Computed values

Calculations on a single chlorine atom on the (111) face of silver with transition-state theory on r2SCAN+rVV10 (remark: this method missed its lab check on barriers; only a scale, as the barrier is under 3 kT) yield a hopping rate per path in the easiest direction at 25 °C of 9.8e+10 s⁻¹, a hopping rate per path in the easiest direction at 100 °C of 1.8e+11 s⁻¹, a hopping rate per path in the easiest direction at 250 °C of 3.5e+11 s⁻¹ and a hopping rate per path in the easiest direction at 400 °C of 5.1e+11 s⁻¹.
Calculations on a single hydrogen atom on the (0001) face of cobalt with transition-state theory on RPBE (remark: the same calculation in r2SCAN+rVV10 missed its lab check on barriers) yield a hopping rate per path in the easiest direction at 25 °C of 3.9e+10 s⁻¹, a hopping rate per path in the easiest direction at 100 °C of 1.3e+11 s⁻¹ and a hopping rate per path in the easiest direction at 250 °C of 5.3e+11 s⁻¹.
With transition-state theory on RPBE with r2SCAN+rVV10's prefactor, we obtain for a single hydrogen atom on the (110) face of tungsten (remark: the same calculation in r2SCAN+rVV10 missed its lab check on barriers; only a scale, as the barrier is under 3 kT) a hopping rate per path in the easiest direction at 25 °C of 1e+12 s⁻¹, a hopping rate per path in the easiest direction at 100 °C of 1.7e+12 s⁻¹, a hopping rate per path in the easiest direction at 250 °C of 3.3e+12 s⁻¹ and a hopping rate per path in the easiest direction at 400 °C of 4.6e+12 s⁻¹.
Calculations on a lone Cu adatom on 3% biaxially compressed Ru(0001) with transition-state theory on RPBE with r2SCAN+rVV10's prefactor (remark: not checked against measurements) yield a hopping rate per path in the easiest direction at 25 °C of 6.5e+10 s⁻¹.
With transition-state theory on rev-vdW-DF2, we obtain for an isolated Ti atom adsorbed on the bare Ta termination of θ-TaN(0001) (remark: the same calculation in r2SCAN+rVV10 missed its lab check on barriers; the search for paths was incomplete) a hopping rate per path in the easiest direction at 25 °C of 1.5e+09 s⁻¹, a hopping rate per path in the easiest direction at 100 °C of 6.5e+09 s⁻¹, a hopping rate per path in the easiest direction at 250 °C of 3.6e+10 s⁻¹ and a hopping rate per path in the easiest direction at 400 °C of 9.3e+10 s⁻¹.
Calculations on a single Rh adatom on the Rh_0.75Ag_0.25 surface alloy on Rh(111) (alloyed in the top layer only) with transition-state theory on r2SCAN+rVV10 with PBEsol's prefactor (remark: not checked against measurements; functionals disagree on its spin; the slab's magnetism may be an artefact; the added element's arrangement is assumed) yield a hopping rate per path in the easiest direction at 25 °C of 0.011 s⁻¹, a hopping rate per path in the easiest direction at 100 °C of 8.3 s⁻¹, a hopping rate per path in the easiest direction at 250 °C of 16000 s⁻¹ and a hopping rate per path in the easiest direction at 400 °C of 1e+06 s⁻¹.
With transition-state theory on rev-vdW-DF2 with r2SCAN+rVV10's prefactor, we obtain for P_1 on monolayer MoS2 (remark: the same calculation in r2SCAN+rVV10 missed its lab check on barriers) a hopping rate per path in the easiest direction at 25 °C of 6200 s⁻¹, a hopping rate per path in the easiest direction at 100 °C of 260000 s⁻¹, a hopping rate per path in the easiest direction at 250 °C of 1.9e+07 s⁻¹ and a hopping rate per path in the easiest direction at 400 °C of 2e+08 s⁻¹.
With transition-state theory on PBEsol with r2SCAN+rVV10's prefactor, we obtain for a single Ru adatom on the Ta(110) surface alloy with 25 at.% Al in the outermost layer (remark: not checked against measurements; the added element's arrangement is assumed) a hopping rate per path in the easiest direction at 25 °C of 1.9e-07 s⁻¹, a hopping rate per path in the easiest direction at 100 °C of 0.0014 s⁻¹, a hopping rate per path in the easiest direction at 250 °C of 36 s⁻¹ and a hopping rate per path in the easiest direction at 400 °C of 10000 s⁻¹.
Calculations on a single Ru adatom on Cu(100) with Zn in a quarter of its top layer with transition-state theory on RPBE with r2SCAN+rVV10's prefactor (remark: not checked against measurements; the added element's arrangement is assumed) yield a hopping rate per path in the easiest direction at 25 °C of 0.0088 s⁻¹, a hopping rate per path in the easiest direction at 100 °C of 7.7 s⁻¹, a hopping rate per path in the easiest direction at 250 °C of 17000 s⁻¹ and a hopping rate per path in the easiest direction at 400 °C of 1.3e+06 s⁻¹.
With transition-state theory on RPBE with r2SCAN+rVV10's prefactor, we obtain for a single Mo adatom on the Mo_0.75Pt_0.25 surface alloy on Mo(110) (alloyed in the top layer only) (remark: not checked against measurements; the added element's arrangement is assumed) a hopping rate per path in the easiest direction at 25 °C of 0.00013 s⁻¹, a hopping rate per path in the easiest direction at 100 °C of 0.25 s⁻¹, a hopping rate per path in the easiest direction at 250 °C of 1300 s⁻¹ and a hopping rate per path in the easiest direction at 400 °C of 150000 s⁻¹.
With transition-state theory on rev-vdW-DF2 with r2SCAN+rVV10's prefactor, we obtain for isolated Al_ad on H:Si(100)-(2×1) (one Si–H bond per dimer atom) (remark: the same calculation in r2SCAN+rVV10 missed its lab check on barriers; only a scale, as the barrier is under 3 kT) a hopping rate per path in the easiest direction at 100 °C of 1.7e+11 s⁻¹, a hopping rate per path in the easiest direction at 250 °C of 3.7e+11 s⁻¹ and a hopping rate per path in the easiest direction at 400 °C of 5.7e+11 s⁻¹.
Calculations on a single gold atom on the (111) face of iridium with transition-state theory on RPBE with r2SCAN+rVV10's prefactor (remark: the same calculation in r2SCAN+rVV10 missed its lab check on barriers) yield a hopping rate per path in the easiest direction at 25 °C of 6.2e+09 s⁻¹, a hopping rate per path in the easiest direction at 100 °C of 1.8e+10 s⁻¹ and a hopping rate per path in the easiest direction at 250 °C of 6.1e+10 s⁻¹.
Calculations on a single Pt adatom on Pd(111) with transition-state theory on r2SCAN+rVV10 with PBEsol's prefactor (remark: this method missed its lab check on barriers; the slab's magnetism may be an artefact; only a scale, as the barrier is under 3 kT) yield a hopping rate per path in the easiest direction at 400 °C of 1.3e+11 s⁻¹.
With transition-state theory on rev-vdW-DF2 with r2SCAN+rVV10's prefactor, we obtain for a single Cu adatom on bare TaC(100) (remark: the same calculation in r2SCAN+rVV10 missed its lab check on barriers; only a scale, as the barrier is under 3 kT) a hopping rate per path in the easiest direction at 400 °C of 1.1e+11 s⁻¹.
With transition-state theory on r2SCAN+rVV10 with PBEsol's prefactor, we obtain for a single gold atom on the (0001) face of titanium (remark: this method missed its lab check on barriers) a hopping rate per path in the easiest direction at 25 °C of 3.6e+10 s⁻¹ and a hopping rate per path in the easiest direction at 100 °C of 7.7e+10 s⁻¹.
With transition-state theory on rev-vdW-DF2 with r2SCAN+rVV10's prefactor, we obtain for the aluminum adatom on graphene (remark: the same calculation in r2SCAN+rVV10 missed its lab check on barriers; only a scale, as the barrier is under 3 kT) a hopping rate per path in the easiest direction at 100 °C of 1.2e+11 s⁻¹, a hopping rate per path in the easiest direction at 250 °C of 2.8e+11 s⁻¹ and a hopping rate per path in the easiest direction at 400 °C of 4.5e+11 s⁻¹.